DFT-PBEsol predicts that the band of the symmetric N-C stretch of CH3 bonded to N (2 modes per cell) at the reacting site before the step O-H* + O-Hf(C5H5)(NMe2)2* → (O)2Hf(C5H5)(NMe2)* + HNMe2 (earlier: HfCp(NMe2)3 binds at O-H and loses NMe2 as HNMe2) on a-SiO₂ surface at a coverage of 4.1 OH/nm² (1.5 nm² cell) (remark: such values missed their lab check in r2SCAN+rVV10; one small patch, and a learned potential made the glass) has an intensity-weighted mean harmonic frequency of 941 cm-1.